Simulation summary

At the r2SCAN level, ZnCu₃Ag₂ [P4/mmm, tetragonal] (remark: without LO-TO splitting) shows an ω_max(Γ) of 214 cm^-1.